DFT results

Crystal	Space group	System	Method	Remark	Result
hcp Ru	P63/mmc	(10-10) surface, 14.1 Å film	DFT (PBE)	-	mean distance to the nearest neighbour 2.641 Å; distance between the film's outermost nuclei 12.36 Å; shortest distance between two atoms 2.624 Å
L21 MnCo₂Si (110) surface	-	5.9 Å slab	DFT (PBEsol)	-	mean distance to the nearest neighbour 2.358 Å; distance between the film's outermost nuclei 4.147 Å; shortest distance between two atoms 2.288 Å
ThCr2Si2-type CeNi₂As₂ (100) surface	-	8.0 Å slab	DFT (PBEsol)	-	mean distance to the nearest neighbour 2.425 Å; distance between the film's outermost nuclei 6.612 Å; shortest distance between two atoms 2.277 Å
monoclinic TaVF (tantalum vanadium fluoride)	Cm, #8	(010) slab, 6.1 Å slab	DFT-LDA	-	mean distance to the nearest neighbour 2.084 Å; distance between the film's outermost nuclei 5.991 Å; shortest distance between two atoms 2.042 Å
SnBiSbTe4	R-3m	sheet, 2 layers	r2SCAN+rVV10	-	mean distance to the nearest neighbour 3.073 Å; height between the outermost atoms 25.23 Å; mean spacing of the layers 14.01 Å
InAs (indium arsenide)	-	(110)-oriented film, thickness ≈ 13 Å, N substituted for the outermost As	DFT (PBE)	-	mean distance to the nearest neighbour 2.434 Å; height between the outermost atoms 9.624 Å; distance from a replaced site to the nearest atom of the rest of the film 2.144 Å
BaSrHfZrO6	I-4	(100) surface, 5.9 Å film	DFT (PBE)	-	mean distance to the nearest neighbour 2.112 Å; distance between the film's outermost nuclei 4.806 Å; shortest distance between two atoms 1.927 Å
NiRu	P4/mmm	(110) surface, 7.2 Å film	DFT (PBEsol)	-	mean distance to the nearest neighbour 2.474 Å; distance between the film's outermost nuclei 5.302 Å; shortest distance between two atoms 2.460 Å
dhcp Pd	P63/mmc	(0001) surface, 4.5 Å film	DFT (PBEsol)	-	mean distance to the nearest neighbour 2.733 Å; distance between the film's outermost nuclei 2.252 Å; shortest distance between two atoms 2.733 Å
orthorhombic HgGeSe₂ (100) surface	Pmn2₁, #31	7.8 Å slab	DFT (PBEsol)	-	mean distance to the nearest neighbour 2.436 Å; distance between the film's outermost nuclei 7.093 Å; shortest distance between two atoms 2.307 Å
LiGaS2	Pmn21	(100) surface, 9.5 Å film	DFT (PBEsol)	-	mean distance to the nearest neighbour 2.251 Å; distance between the film's outermost nuclei 8.278 Å; shortest distance between two atoms 2.142 Å
tetragonal In-Ga-Bi compound InGa₂Bi₃ (100) surface	I4̄m2, #119	7.0 Å slab	DFT (PBE)	-	mean distance to the nearest neighbour 2.823 Å; distance between the film's outermost nuclei 5.299 Å; shortest distance between two atoms 2.781 Å
rhombohedral Ga₃Al₂As₅ (gallium aluminum arsenide)	R3m, #160	(112̄0) slab, 4.0 Å slab	DFT (PBEsol)	-	mean distance to the nearest neighbour 2.395 Å; distance between the film's outermost nuclei 2.507 Å; shortest distance between two atoms 2.392 Å
tetragonal Mn₂Sb (manganese antimonide)	P4/nmm, #129	(100) slab, 9.7 Å slab	DFT (PBEsol)	not the ground state	mean distance to the nearest neighbour 2.506 Å; distance between the film's outermost nuclei 7.868 Å; shortest distance between two atoms 2.349 Å
rhombohedral GeBi₂Te₄	R3m, #160	nanosheet, 1L	rVV10	-	mean distance to the nearest neighbour 3.071 Å; height between the outermost atoms 11.54 Å; lattice constant a 4.381 Å
β-Si₃N₄ (0001) surface	-	4.4 Å slab	DFT (PBE)	-	mean distance to the nearest neighbour 1.675 Å; distance between the film's outermost nuclei 3.608 Å; shortest distance between two atoms 1.617 Å
CuPt-ordered Ga2PAs	R3m	(11-20) surface, 5.9 Å film	DFT (PBEsol)	-	mean distance to the nearest neighbour 2.366 Å; distance between the film's outermost nuclei 4.507 Å; shortest distance between two atoms 2.321 Å
t-LaNbO₄ (001) surface	-	11.7 Å slab	r2SCAN meta-GGA	-	mean distance to the nearest neighbour 1.957 Å; distance between the film's outermost nuclei 10.46 Å; shortest distance between two atoms 1.823 Å
orthorhombic AgTlTe (silver thallium telluride)	Pnma, #62	(010) slab, 7.4 Å slab	DFT (PBE)	-	mean distance to the nearest neighbour 2.934 Å; distance between the film's outermost nuclei 5.193 Å; shortest distance between two atoms 2.765 Å
trigonal HfOTe (112̄0) surface	P3m1, #156	7.1 Å slab	DFT (PBEsol)	-	mean distance to the nearest neighbour 2.212 Å; distance between the film's outermost nuclei 7.460 Å; shortest distance between two atoms 1.906 Å
rutile GeO₂ (001) surface	P4₂/mnm, #136	11.6 Å slab	DFT (PBEsol)	-	mean distance to the nearest neighbour 1.836 Å; distance between the film's outermost nuclei 10.45 Å; shortest distance between two atoms 1.797 Å
HfTiC	Cmmm	(010) surface, 7.6 Å film	r2SCAN meta-GGA	-	mean distance to the nearest neighbour 2.170 Å; distance between the film's outermost nuclei 6.668 Å; shortest distance between two atoms 2.142 Å
monoclinic Na₂CoSnO₄ (sodium cobalt tin oxide)	C2/m, #12	(010) slab, 4.7 Å slab	DFT (PBE)	-	mean distance to the nearest neighbour 2.055 Å; distance between the film's outermost nuclei 3.341 Å; shortest distance between two atoms 1.843 Å
trigonal InAl₂N₂As (112̄0) surface	P3m1, #156	5.2 Å slab	DFT (PBEsol)	-	mean distance to the nearest neighbour 1.988 Å; distance between the film's outermost nuclei 4.586 Å; shortest distance between two atoms 1.819 Å